At the r²SCAN level, MoPt2Si3 (#26) shows a density of 10.73 g/cm³, an energy above competing phases of -13 meV/atom, a cohesive energy of 5.81 eV/atom and a states at Fermi level of 0.18 per eV per atom.
As measured, HfCr2 (P63/mmc) has a density of 10.2 g/cm³ (C14). At the r²SCAN level, HfCr2 (P63/mmc) shows a density of 10.44 g/cm³, an energy above competing phases of 107 meV/atom, a cohesive energy of 4.34 eV/atom and a states at Fermi level of 0.57 per eV per atom.
Measurements on FeAsTe (P21/c) find a density of 7.98 g/cm³ (arsenopyrite type, 298 K, X-ray density). According to r²SCAN, FeAsTe (P21/c) has a density of 7.98 g/cm³, an energy above competing phases of -4 meV/atom and a cohesive energy of 3.38 eV/atom.
At the r²SCAN+rVV10 level, B2 LiMg (Pm-3m) shows a density of 1.29 g/cm³, an energy above competing phases of -8 meV/atom, a cohesive energy of 1.77 eV/atom and a states at Fermi level of 0.39 per eV per atom.